DFT results

According to r²SCAN+rVV10, the etch step (*O)3Si(NH2) + HF(g) → (*O)2SiF(NH2) + *OH (HF breaking the Si-O back bond) on low-cristobalite SiO2(101) with 4.9 NH2 per square nanometre (1.63 nm² cell) (remark: the saddle covers only a later part of the step; the surface is metastable, as it has a lower form; charges from the smooth valence density) has a Bader effective charge of the reacting O atom at the reaction's saddle point of -1.48 e, a Bader effective charge of the reacting Si atom at the reaction's saddle point of 3.21 e, a Bader effective charge of the reacting F atom at the reaction's saddle point of -0.87 e and a Bader effective charge of the reacting H atom at the reaction's saddle point of 0.67 e.